DFT results

With optB86b-vdW, we obtain for Al2CCl2 (R-3m) a volume of 17.0 Å³ per atom.
With r2SCAN, we obtain for TiN/HfO2 (1.9 nm)/SiO2 (0.7 nm) with 3 N in the oxygen plane and 4 Mo in the contact plane a threshold voltage of 0.241 V, a channel charge of 6.86 10¹²/cm² and an effective work function of 4.45 eV.